Simulation summary

[PBEsol with spin–orbit coupling + Landauer transport] Σ11 (332)[1-10] symmetric tilt grain boundary in rock-salt HfN (remark: the same calculation in r2SCAN missed its lab check on pure metals' clean boundaries; may depend on the cell's size): specific resistance = 1.73 fΩ m², mean electron reflection probability = 66.8 %, Landauer conductance per area = 0.3860 ×10¹⁵ S/m²
[HSE06 ΔSCF] polar-oriented GaN with SiO2 overlayers, O atom (bonded to 1 Si at 1.59 Å and 1 Ga at 1.79 Å with an angle of 129°; 3.7 Å from the defect's centre; 0.9 Å into the amorphous SiO2 from the interface at the Ga face (0001) of GaN) at an N vacancy with added F (charge 0; 0.2 Å into the GaN from the interface at the Ga face (0001) of GaN) in a stack (remark: atoms' shifts narrowly missed their lab check; one small model of the interface): core-level O 1s binding-energy shift (relative to the mean line inside the amorphous SiO2 without the defect) = -1.48 eV
[one-shot HSE06 on r2SCAN+rVV10 orbitals and geometries] a free-standing (001) film of 6 cation layers cut from antipolar orthorhombic (Pbca) Hf0.5Zr0.5O2, indexed on a 10.0 × 5.2 × 5.1 Å cell, Hf and Zr in alternate planes, bare, doped with 1 Ge for Hf per 53 Å² cell, dopants in the outermost cation layer (remark: not checked against measurements; the k-mesh can miss a band edge): ionisation energy (face near the dopants) = 8.06 eV, ionisation energy (far face) = 7.83 eV, electron affinity (face near the dopants) = 2.94 eV, electron affinity (far face) = 2.71 eV, theoretical band gap (counting any surface states) = 5.1 eV
[r2SCAN] Ni at the Σ13 (510)[001] symmetric tilt grain boundary in fcc Cu, one solute atom per 0.98 nm² (remark: not checked against measurements): free-surface segregation energy from a substitutional site in bulk Cu (negative if bound) (solute at its most stable site on either fracture surface) = -0.01 eV